Calculated properties

formula, symmetry, case, functional, result, observed
tetragonal Ag4 Cl3 F1, "P4/mmm, No. 123", "biaxial ε∥ = -0.5%, (110) plane", PBEsol, lattice constant a 3.802 Å; lattice constant c 10.39 Å; density 6.159 g/cm³; mean distance to the nearest neighbour 2.483 Å; shortest distance from F to its first shell of neighbours 2.365 Å; longest distance from F to its first shell of neighbours 2.365 Å, -
monoclinic Ge1 Ni2 Pd2 Si3, "Pm, No. 6", -, r2SCAN, lattice constant a 5.445 Å; lattice constant b 3.415 Å; lattice constant c 5.928 Å; density 7.340 g/cm³; mean distance to the nearest neighbour 2.362 Å; β of the conventional cell 90.24 °, -
HfMoN2, Pnnm, +1% uniaxial strain along [010], PBEsol, lattice constant a 5.018 Å; lattice constant b 5.793 Å; lattice constant c 2.958 Å; density 11.68 g/cm³; mean distance to the nearest neighbour 2.222 Å; shortest distance from N to its first shell of neighbours 2.220 Å, -
monoclinic Ge4 Ni2 Pd1 Ru1, "Pm, No. 6", "biaxial ε∥ = +1%, (001) plane", r2SCAN, lattice constant a 5.707 Å; lattice constant b 3.295 Å; lattice constant c 6.194 Å; density 8.772 g/cm³; mean distance to the nearest neighbour 2.409 Å; shortest distance from Ge to its first shell of neighbours 2.371 Å, -
Zr2Ag, I4/mmm, -, LDA, lattice constant a 3.179 Å; lattice constant c 11.85 Å; density 8.049 g/cm³; mean distance to the nearest neighbour 2.955 Å, "a = 3.246, c = 12.004 Å (MoSi2 type)"
monoclinic C2 Ga1 V1, "Cm, No. 8", "biaxial ε∥ = +3%, (001) plane", PBEsol, lattice constant a 26.73 Å; lattice constant b 3.377 Å; lattice constant c 5.413 Å; density 4.929 g/cm³; mean distance to the nearest neighbour 1.913 Å; shortest distance from Ga to its first shell of neighbours 2.013 Å, -
orthorhombic Ba2 Ge3 Ni1, "Fddd, No. 70", -, PBE, lattice constant a 8.577 Å; lattice constant b 14.83 Å; lattice constant c 20.09 Å, -
trigonal lanthanum silver oxysulfide, "P3m1, No. 156", -, PBE, lattice constant a 4.196 Å; lattice constant c 5.864 Å; density 5.475 g/cm³; mean distance to the nearest neighbour 2.423 Å; shortest distance from O to its first shell of neighbours 2.423 Å; longest distance from O to its first shell of neighbours 2.423 Å, "LaAgOS (P4/nmm): density 6.3 g/cm³ (directly measured, not from X-ray cell, measured density)"
monoclinic Co2 Cu2 Ni3, "Cm, No. 8", [001] axis strained uniaxially by +0.8%, PBEsol, lattice constant a 8.182 Å; lattice constant b 2.452 Å; lattice constant c 7.486 Å; density 9.362 g/cm³; mean distance to the nearest neighbour 2.432 Å; shortest distance from Cu to its first shell of neighbours 2.445 Å, -
tetragonal Ca1 O6 Sr1 Ti2, "I-42m, No. 121", under 2 GPa, PBEsol, lattice constant a 5.378 Å; lattice constant c 7.778 Å; density 4.716 g/cm³; mean distance to the nearest neighbour 2.047 Å; shortest distance from O to its first shell of neighbours 1.939 Å; longest distance from O to its first shell of neighbours 1.944 Å, -
Al5C3N, P63/mmc, +2% uniaxial strain along [0001], PBEsol, lattice constant a 3.321 Å; lattice constant c 21.25 Å; density 3.027 g/cm³; mean distance to the nearest neighbour 1.962 Å; shortest distance from N to its first shell of neighbours 1.917 Å; longest distance from N to its first shell of neighbours 2.047 Å, "unstrained Al5C3N (P63mc): density 3.039 g/cm³ (X-ray density, X-ray diffraction)"
orthorhombic As1 Ga1 In1 P1, "Pmm2, No. 25", "biaxial ε∥ = +0.75%, (001) plane", PBE, lattice constant a 4.142 Å; lattice constant b 4.169 Å; lattice constant c 5.839 Å; density 4.783 g/cm³; mean distance to the nearest neighbour 2.493 Å; shortest distance from In to its first shell of neighbours 2.578 Å, -
orthorhombic Ag2 Br1 Cl1, "Imma, No. 74", "biaxial ε∥ = +2.4%, (001) plane", PBE, lattice constant a 8.299 Å; lattice constant b 11.75 Å; lattice constant c 7.832 Å; density 5.761 g/cm³; mean distance to the nearest neighbour 2.842 Å; shortest distance from Ag to its first shell of neighbours 2.811 Å, -
rhombohedral C5 Si4 Sn1, "R3m, No. 160", [0001] axis strained uniaxially by +0.8%, PBE, lattice constant a 3.190 Å; lattice constant c 39.76 Å; density 4.140 g/cm³; mean distance to the nearest neighbour 1.920 Å; shortest distance from Si to its first shell of neighbours 1.866 Å; longest distance from Si to its first shell of neighbours 1.946 Å, -
trigonal S5 Se3 V1 W3, "P3m1, No. 156", "biaxial ε∥ = +1%, (0001) plane", rev-vdW-DF2, lattice constant a 3.249 Å; lattice constant c 25.00 Å; density 7.264 g/cm³; mean distance to the nearest neighbour 2.450 Å; shortest distance from V to its first shell of neighbours 2.346 Å; longest distance from V to its first shell of neighbours 2.502 Å, -
BiSb3Se2Te4, Imm2, at 1 GPa, r2SCAN, lattice constant a 4.254 Å; lattice constant b 6.334 Å; lattice constant c 22.19 Å; density 6.902 g/cm³; mean distance to the nearest neighbour 2.997 Å; shortest distance from Se to its first shell of neighbours 2.955 Å, -
trigonal Ga1 Ge2 Sb1 Te5, "P3m1, No. 156", "biaxial ε∥ = +0.5%, (0001) plane", rev-vdW-DF2, lattice constant a 4.221 Å; lattice constant c 16.63 Å; density 6.309 g/cm³; mean distance to the nearest neighbour 2.935 Å; shortest distance from Ge to its first shell of neighbours 2.942 Å; longest distance from Ge to its first shell of neighbours 3.004 Å, -
alpha-Zr, P63/mmc, -, PBEsol, lattice constant a 3.185 Å; lattice constant c 5.119 Å; density 6.738 g/cm³; mean distance to the nearest neighbour 3.152 Å; shortest distance from Zr to its first shell of neighbours 3.152 Å; longest distance from Zr to its first shell of neighbours 3.185 Å, "a = 3.23, c = 5.15 Å (cph), density 6.5 g/cm³ (α)"
orthorhombic Al2 Co1, "Cmmm, No. 65", under 5 GPa, LDA, lattice constant a 4.069 Å; lattice constant b 12.09 Å; lattice constant c 2.898 Å; density 5.261 g/cm³; mean distance to the nearest neighbour 2.429 Å; shortest distance from Co to its first shell of neighbours 2.411 Å, -
rhombohedral Al2 Ga1 O6 Y1, "R3, No. 146", R3 atomic arrangement with 100% mixed pairs, PBE, lattice constant a 5.152 Å; lattice constant c 13.49 Å; density 4.957 g/cm³; mean distance to the nearest neighbour 1.950 Å, -
YSc3Al3N7, R3m, +2.4% biaxial strain in the (0001) plane, PBEsol, lattice constant a 3.165 Å; lattice constant c 52.25 Å; density 4.427 g/cm³; mean distance to the nearest neighbour 2.189 Å; shortest distance from Al to its first shell of neighbours 2.137 Å; longest distance from Al to its first shell of neighbours 2.162 Å, -
cubic platinum, "Fm-3m, No. 225", -, PBE, lattice constant a 3.968 Å; density 20.73 g/cm³; mean distance to the nearest neighbour 2.806 Å, "a = 3.92 Å (cubic), density 21.45 g/cm³ (pure)"
rhombohedral Al1 Ga1 In2 O6, "R3, No. 146", [0001] axis strained uniaxially by +3%, PBE, lattice constant a 5.237 Å; lattice constant c 14.21 Å; density 6.233 g/cm³; mean distance to the nearest neighbour 1.979 Å; shortest distance from O to its first shell of neighbours 1.908 Å; longest distance from O to its first shell of neighbours 2.288 Å, -
trigonal Ge1 S1 Se1, "P3m1, No. 156", -, PBE+D3(BJ), lattice constant a 3.509 Å; lattice constant c 5.842 Å; density 4.896 g/cm³; mean distance to the nearest neighbour 2.480 Å, Ge1 S1 Se1 (β): density 3.6 g/cm³ (phase obtained by shock compression)